Task: estimate the r²SCAN result for 2H-TaS2 (P6_3/mmc).
Answer: minimum plasma frequency over polarization directions 1.27 eV, planar-surface αs 69 %, quasi-static Q_LSPR (−ε1/ε2) at 633 nm 0.00, reflectance R at λ = 633 nm 22 % and light transmittance τv of a layer of thickness 10 nm under daylight illumination 72 %

Task: estimate the r²SCAN result for Ru6Ti5Sb3 (R3m) (wavelength: 633, thickness: 10).
Answer: minimum plasma frequency over polarization directions 0.93 eV, reflectance R at λ = 633 nm 54 %, quasi-static Q_LSPR (−ε1/ε2) at 633 nm 0.00, CIE 1976 lightness (L*) 79, CIELAB a* -1 and color coordinate b* 0.00

Task: estimate the GGA-PBEsol result for Mg2Hg2Al (P3) (wavelength: 350, thickness: 10).
Answer: minimum plasma frequency over polarization directions 5.94 eV, second-highest principal plasma energy divided by the highest 0.91 and spectral width of the hyperbolic region 0.00 eV

Q: What does r2SCAN+rVV10 give for YCCl (C2/m)?
A: The minimum plasma frequency over polarization directions is 0.33 eV, the planar-surface αs is 74 %, the quasi-static Q_LSPR (−ε1/ε2) at 633 nm is 0.00, the reflectance R at λ = 633 nm is 18 %, the light transmittance τv of a layer of thickness 10 nm under daylight illumination is 71 % and the variation of reflectance R with polarisation at 633 nm is 6 points.

Task: estimate the GGA-PBE result for CuNiSc2 (Fm-3m) (wavelength: 800, thickness: 10).
Answer: minimum plasma frequency over polarization directions 5.37 eV, reflectance R at λ = 800 nm 51 %, quasi-static Q_LSPR (−ε1/ε2) at 800 nm 0.49, CIE 1976 lightness (L*) 71, CIELAB a* -5 and color coordinate b* 6

Q: What does r²SCAN give for SnCdBaAs (P4/nmm) (wavelength: 1550, thickness: 10)?
A: The minimum plasma frequency over polarization directions is 0.58 eV, the second-highest principal plasma energy divided by the highest is 1, the reflectance R at λ = 1550 nm is 65 %, the quasi-static Q_LSPR (−ε1/ε2) at 1550 nm is 0.95, the CIE 1976 lightness (L*) is 63 and the CIELAB a* is 2.

Task: estimate the r2SCAN+rVV10 result for Na2Ca2Ta3O10 (I4/mmm).
Answer: minimum plasma frequency over polarization directions 0.03 eV, planar-surface αs 72 %, quasi-static Q_LSPR (−ε1/ε2) at 633 nm 0.00, reflectance R at λ = 633 nm 5 %, light transmittance τv of a layer of thickness 10 nm under daylight illumination 96 % and variation of reflectance R with polarisation at 633 nm 12 points

Q: What does GGA-PBEsol give for SnCd2Li2 (P4/mbm) (wavelength: 300, thickness: 10)?
A: The minimum plasma frequency over polarization directions is 6.00 eV, the second-highest principal plasma energy divided by the highest is 0.87, the reflectance R at λ = 300 nm is 71 %, the quasi-static Q_LSPR (−ε1/ε2) at 300 nm is 1.80, the CIE 1976 lightness (L*) is 91 and the CIELAB a* is -1.

Task: estimate the r2SCAN+rVV10 result for SrSbI (P4/nmm).
Answer: minimum plasma frequency over polarization directions 0.19 eV, planar-surface αs 47 %, quasi-static Q_LSPR (−ε1/ε2) at 633 nm 0.20 and reflectance R at λ = 633 nm 62 %

Q: What does GGA-PBEsol give for PdSb2 (Fm-3m) (wavelength: 633, thickness: 10)?
A: The minimum plasma frequency over polarization directions is 4.93 eV, the reflectance R at λ = 633 nm is 62 %, the quasi-static Q_LSPR (−ε1/ε2) at 633 nm is 0.10, the CIE 1976 lightness (L*) is 86, the CIELAB a* is -6 and the color coordinate b* is 2.

Q: What does r²SCAN give for SeIBr2 (Imm2) (wavelength: 633, thickness: 10)?
A: The minimum plasma frequency over polarization directions is 0.19 eV, the second-highest principal plasma energy divided by the highest is 0.07, the energy width ΔE of the transparent range above the lowest plasmon resonance is 3.29 eV, the reflectance R at λ = 633 nm is 53 %, the quasi-static Q_LSPR (−ε1/ε2) at 633 nm is 0.00 and the CIE 1976 lightness (L*) is 78.

Q: What does r2SCAN+rVV10 give for Ta4In7F24 (P-1) (wavelength: 633, thickness: 10)?
A: The minimum plasma frequency over polarization directions is 0.00 eV, the second-highest principal plasma energy divided by the highest is 0.70, the energy width ΔE of the transparent range above the lowest plasmon resonance is 0.91 eV, the reflectance R at λ = 633 nm is 31 %, the quasi-static Q_LSPR (−ε1/ε2) at 633 nm is 0.00 and the CIE 1976 lightness (L*) is 64.

Task: estimate the r2SCAN+rVV10 result for AuPd2K3H7 (Pmmm) (wavelength: 633, thickness: 10).
Answer: minimum plasma frequency over polarization directions 0.21 eV, energy width ΔE of the transparent range above the lowest plasmon resonance 0.00 eV, reflectance R at λ = 633 nm 56 %, quasi-static Q_LSPR (−ε1/ε2) at 633 nm 0.00, CIE 1976 lightness (L*) 70 and CIELAB a* 10

Task: estimate the r²SCAN result for Y3AsS2 (Immm).
Answer: minimum plasma frequency over polarization directions 5.39 eV, planar-surface αs 39 % and light transmittance τv of a layer of thickness 200 nm under daylight illumination 7 %

Q: What does r²SCAN give for Ba6Na23B30 (P4/mmm) (wavelength: 800, thickness: 10)?
A: The minimum plasma frequency over polarization directions is 0.18 eV, the second-highest principal plasma energy divided by the highest is 1, the energy width ΔE of the transparent range above the lowest plasmon resonance is 0.00 eV, the reflectance R at λ = 800 nm is 89 %, the quasi-static Q_LSPR (−ε1/ε2) at 800 nm is 5.97 and the CIE 1976 lightness (L*) is 67.

Q: What does GGA-PBEsol give for Sn2Ag2K (I4/mmm) (wavelength: 633, thickness: 10)?
A: The minimum plasma frequency over polarization directions is 4.65 eV, the second-highest principal plasma energy divided by the highest is 0.82, the energy width ΔE of the transparent range above the lowest plasmon resonance is 0.00 eV, the reflectance R at λ = 633 nm is 48 %, the quasi-static Q_LSPR (−ε1/ε2) at 633 nm is 0.00 and the CIE 1976 lightness (L*) is 76.

Q: What does r2SCAN+rVV10 give for Sn2Mg2Ba (P4/nmm) (wavelength: 633, thickness: 10)?
A: The minimum plasma frequency over polarization directions is 0.50 eV, the second-highest principal plasma energy divided by the highest is 1, the reflectance R at λ = 633 nm is 42 %, the quasi-static Q_LSPR (−ε1/ε2) at 633 nm is 0.00, the CIE 1976 lightness (L*) is 75 and the CIELAB a* is -3.

Q: What does r²SCAN give for Pd2SrAs2 (I4/mmm)?
A: The minimum plasma frequency over polarization directions is 4.38 eV, the planar-surface αs is 48 %, the quasi-static Q_LSPR (−ε1/ε2) at 633 nm is 0.09, the reflectance R at λ = 633 nm is 51 % and the light transmittance τv of a layer of thickness 10 nm under daylight illumination is 44 %.

Task: estimate the r²SCAN result for Hf4N5 (I4/m).
Answer: minimum plasma frequency over polarization directions 3.58 eV, planar-surface αs 62 %, quasi-static Q_LSPR (−ε1/ε2) at 633 nm 0.00, reflectance R at λ = 633 nm 14 % and light transmittance τv of a layer of thickness 10 nm under daylight illumination 78 %

Task: estimate the GGA-PBE result for Mg3Sr2Li (P6_3/mmc) (wavelength: 300, thickness: 10).
Answer: minimum plasma frequency over polarization directions 3.74 eV, reflectance R at λ = 300 nm 52 %, quasi-static Q_LSPR (−ε1/ε2) at 300 nm 1.01, CIE 1976 lightness (L*) 88, CIELAB a* 4 and color coordinate b* 10

Q: What does r²SCAN give for Sn3CuMg5 (P3m1)?
A: The minimum plasma frequency over polarization directions is 3.17 eV, the planar-surface αs is 54 %, the quasi-static Q_LSPR (−ε1/ε2) at 300 nm is 0.99, the reflectance R at λ = 300 nm is 66 %, the light transmittance τv of a layer of thickness 10 nm under daylight illumination is 25 % and the variation of reflectance R with polarisation at 300 nm is 3 points.

Task: estimate the r²SCAN result for IrI2F2 (Cmmm).
Answer: minimum plasma frequency over polarization directions 1.82 eV, planar-surface αs 63 %, quasi-static Q_LSPR (−ε1/ε2) at 633 nm 0.00, reflectance R at λ = 633 nm 31 % and variation of reflectance R with polarisation at 633 nm 17 points

Q: What does GGA-PBEsol give for Ta2SiTe2 (R3m) (wavelength: 633, thickness: 10)?
A: The minimum plasma frequency over polarization directions is 0.67 eV, the second-highest principal plasma energy divided by the highest is 1, the reflectance R at λ = 633 nm is 48 %, the quasi-static Q_LSPR (−ε1/ε2) at 633 nm is 0.00, the CIE 1976 lightness (L*) is 68 and the CIELAB a* is 9.

Task: estimate the r²SCAN result for TlSc2C (P6_3/mmc) (wavelength: 633, thickness: 10).
Answer: minimum plasma frequency over polarization directions 0.58 eV, reflectance R at λ = 633 nm 53 %, quasi-static Q_LSPR (−ε1/ε2) at 633 nm 0.00, CIE 1976 lightness (L*) 75, CIELAB a* 2 and color coordinate b* 8

Q: What does GGA-PBEsol give for Pt2IrTiSc2 (P4mm) (wavelength: 633, thickness: 10)?
A: The minimum plasma frequency over polarization directions is 2.07 eV, the second-highest principal plasma energy divided by the highest is 1, the reflectance R at λ = 633 nm is 52 %, the quasi-static Q_LSPR (−ε1/ε2) at 633 nm is 0.27, the CIE 1976 lightness (L*) is 72 and the CIELAB a* is 7.

Task: estimate the r2SCAN+rVV10 result for Sr2AgO3 (Immm).
Answer: minimum plasma frequency over polarization directions 0.16 eV, planar-surface αs 67 %, quasi-static Q_LSPR (−ε1/ε2) at 633 nm 0.00 and reflectance R at λ = 633 nm 38 %

Q: What does r²SCAN give for SrAu (Cmcm)?
A: The minimum plasma frequency over polarization directions is 3.76 eV, the planar-surface αs is 43 %, the quasi-static Q_LSPR (−ε1/ε2) at 633 nm is 0.79, the reflectance R at λ = 633 nm is 57 %, the light transmittance τv of a layer of thickness 10 nm under daylight illumination is 57 % and the variation of reflectance R with polarisation at 633 nm is 22 points.

Q: What does r2SCAN+rVV10 give for CuNaP (P6_3/mmc)?
A: The minimum plasma frequency over polarization directions is 2.34 eV, the planar-surface αs is 43 %, the quasi-static Q_LSPR (−ε1/ε2) at 633 nm is 5.04 and the reflectance R at λ = 633 nm is 67 %.

Task: estimate the r²SCAN result for AgSrBr (P4/nmm).
Answer: minimum plasma frequency over polarization directions 0.35 eV, planar-surface αs 46 %, quasi-static Q_LSPR (−ε1/ε2) at 633 nm 0.00, reflectance R at λ = 633 nm 49 % and light transmittance τv of a layer of thickness 10 nm under daylight illumination 71 %

Q: What does r²SCAN give for AuNa (Pm-3m)?
A: The minimum plasma frequency over polarization directions is 4.55 eV, the planar-surface αs is 45 %, the quasi-static Q_LSPR (−ε1/ε2) at 633 nm is 0.00, the reflectance R at λ = 633 nm is 56 %, the light transmittance τv of a layer of thickness 10 nm under daylight illumination is 15 % and the variation of reflectance R with polarisation at 633 nm is 0 points.

Q: What does r²SCAN give for TiSCl (Pmmn)?
A: The minimum plasma frequency over polarization directions is 0.56 eV, the planar-surface αs is 63 %, the quasi-static Q_LSPR (−ε1/ε2) at 633 nm is 0.00, the reflectance R at λ = 633 nm is 19 %, the light transmittance τv of a layer of thickness 10 nm under daylight illumination is 62 % and the variation of reflectance R with polarisation at 633 nm is 16 points.

Task: estimate the r²SCAN result for Bi2Rb2O5 (P4/mmm).
Answer: minimum plasma frequency over polarization directions 0.65 eV, planar-surface αs 57 %, quasi-static Q_LSPR (−ε1/ε2) at 633 nm 0.00, reflectance R at λ = 633 nm 40 %, light transmittance τv of a layer of thickness 10 nm under daylight illumination 88 % and variation of reflectance R with polarisation at 633 nm 40 points